DFT results

When an O atom (bonded to 3 Ga; 2.61 Å from the defect) at an O vacancy (charge 0; the missing O was bonded to 3 Ga; nearest metals Ga at 1.6 Å, Ga at 1.6 Å, Ga at 2.7 Å, Ga at 3.1 Å and Ga at 3.6 Å) in amorphous Ga2O3 is calculated with r2SCAN meta-GGA (remark: not checked against measurements; a learned potential made the glass; with the core hole its sign may differ), the O 1s XPS binding energy shift (initial-state approximation) referenced to the mean of all O sites in the defect-free film is -0.49 eV and the ΔEB(O 1s, initial state) with respect to the same site in the defect-free cell is -0.08 eV. When an O atom (bonded to 2 In and 1 Ga; 2.53 Å from the defect) at interstitial H (charge -1; as a hydroxyl; nearest metals Ga at 2.3 Å, Ga at 2.7 Å, Ga at 2.7 Å, Ga at 2.7 Å and In at 2.8 Å) in a-InGaO (In:Ga = 1:5) is calculated with r2SCAN meta-GGA (remark: not checked against measurements; a learned potential made the glass; metals trap two of the electrons, and in HSE06 such forms are almost never as stable as charge +1; includes a lasting rearrangement of the glass; without the cell's charged background, about 0.2 eV higher per unit of positive charge; with the core hole its sign may differ), the O 1s XPS binding energy shift (initial-state approximation) referenced to the mean of all O sites in the defect-free film is -0.32 eV and the ΔEB(O 1s, initial state) with respect to the same site in the defect-free cell is 0.21 eV. We ran r2SCAN meta-GGA on an O atom (bonded to 2 Ga and 1 Zn; 2.72 Å from the defect) at an O vacancy holding one H (charge -1; as H on metal; the missing O was bonded to 2 Ga and 2 Zn; nearest metals Ga at 1.8 Å, Zn at 2.1 Å, Zn at 2.1 Å, Ga at 2.4 Å and Ga at 3.3 Å) in amorphous Ga-Zn oxide (Ga:Zn = 2:1) (remark: not checked against measurements; a learned potential made the glass; metals trap two of the electrons; includes a lasting rearrangement of the glass; without the cell's charged background, about 0.2 eV higher per unit of positive charge; with the core hole its sign may differ) and found that its O 1s XPS binding energy shift (initial-state approximation) referenced to the mean of all O sites in the defect-free film is 0.37 eV and its ΔEB(O 1s, initial state) with respect to the same site in the defect-free cell is -0.10 eV. When an O atom (neighbours Ga at 1.80 Å (which has 4 O), Ga at 1.98 Å (5 O), In at 2.29 Å (6 O); 2.59 Å from the defect) at an O vacancy holding one H (charge +1; as H on metal; the missing O was bonded to 1 In and 3 Ga; nearest metals Ga at 1.9 Å, Ga at 1.9 Å, Ga at 2.4 Å, In at 2.7 Å and Ga at 3.2 Å) in a-InGaO (In:Ga = 1:2) is calculated with r2SCAN meta-GGA (remark: not checked against measurements; a learned potential made the glass; without the cell's charged background, about 0.2 eV higher per unit of positive charge; with the core hole its sign may differ), the O 1s XPS binding energy shift (initial-state approximation) referenced to the mean of all O sites in the defect-free film is 0.31 eV and the ΔEB(O 1s, initial state) with respect to the same site in the defect-free cell is 0.50 eV. We ran r2SCAN meta-GGA on an O atom (bonded to 2 In and 2 Ga; 2.96 Å from the defect) at interstitial H (charge -1; as H on metal; nearest metals In at 1.8 Å, In at 2.2 Å, In at 2.5 Å, Ga at 3.0 Å and Ga at 3.2 Å) in amorphous In-Ga oxide (In:Ga = 1:1) (remark: not checked against measurements; a learned potential made the glass; usually not the lowest form at this charge; without the cell's charged background, about 0.2 eV higher per unit of positive charge; with the core hole its sign may differ) and found that its O 1s XPS binding energy shift (initial-state approximation) referenced to the mean of all O sites in the defect-free film is 0.21 eV and its ΔEB(O 1s, initial state) with respect to the same site in the defect-free cell is 0.02 eV. When an O atom (bonded to 3 Ga; 2.28 Å from the defect) at an O vacancy holding two H (charge +2; as one H on metal and a hydroxyl; the missing O was bonded to 2 In and 2 Ga; nearest metals Ga at 1.9 Å, Ga at 2.4 Å, In at 2.5 Å, In at 3.0 Å and In at 3.4 Å) in In-Ga-Zn oxide (amorphous, 2:3:1 metal atomic ratio) is calculated with r2SCAN meta-GGA (remark: not checked against measurements; a learned potential made the glass; without the cell's charged background, about 0.2 eV higher per unit of positive charge; with the core hole its sign may differ), the O 1s XPS binding energy shift (initial-state approximation) referenced to the mean of all O sites in the defect-free film is 0.03 eV and the ΔEB(O 1s, initial state) with respect to the same site in the defect-free cell is 0.26 eV. We ran r2SCAN meta-GGA on an O vacancy (charge 0) in a-InGaO (In:Ga = 3:1) (remark: not checked against measurements; a learned potential made the glass; with the core hole its sign may differ; some sites may ionize in a larger cell; some sites aren't minima in HSE06; some sites include a lasting rearrangement of the glass) and found that its initial-state O 1s ⟨EB(with defect) − EB(without defect)⟩ over the same O atoms within 4 Å of the defect (average of 28 sites) is 0.02 eV, its initial-state ΔEB(O 1s) (mean for the defect's O neighbors within 4 Å, referenced to the same atoms in the defect-free cell, lowest of 28 sites) is -0.21 eV, its initial-state chemical shift of the O 1s binding energy (average for neighbouring O atoms up to 4 Å from the defect, relative to their own defect-free values, upper end of the range over 28 sites) is 0.19 eV and its 1σ scatter of initial-state O 1s core-level binding-energy shifts over 28 sites, each averaged over the O within 4 Å of the defect, with respect to the same atoms in the defect-free structure is 0.08 eV. When an O atom (bonded to 1 Ga and 2 Zn; 3.72 Å from the defect) at an O vacancy with one H 3.2 Å away (charge -1; as H on metal; the missing O was bonded to 3 In and 1 Ga; the metals nearest to the vacant site are Zn at 1.4 Å, In at 1.8 Å, In at 2.3 Å, Ga at 3.0 Å and Ga at 3.5 Å) in low-density a-InGaZnO₄ model with ρ = 5.53 g·cm⁻³ is calculated with r2SCAN meta-GGA (remark: not checked against measurements; a learned potential made the glass; metals trap two of the electrons, and in HSE06 such forms are almost never as stable as charge +1; includes a lasting rearrangement of the glass; without the cell's charged background, about 0.2 eV higher per unit of positive charge; with the core hole its sign may differ), the O 1s XPS binding energy shift (initial-state approximation) referenced to the mean of all O sites in the defect-free film is -0.24 eV and the ΔEB(O 1s, initial state) with respect to the same site in the defect-free cell is -0.18 eV.